DFT results

| formula | space group | functional | elastic stiffness c44 [GPa] | ν_VRH | polycrystalline longitudinal sound velocity [km s⁻¹] | polycrystalline transverse sound velocity [km s⁻¹] | θ_D from elastic constants [K] |
|---|---|---|---|---|---|---|---|
| ordered Ba2LaAl0.5In0.5O | I4/mmm | MACE-MPA-0 (machine-learned potential) | 28.86 | 0.282 | 3.426 | 1.888 | 200.9 |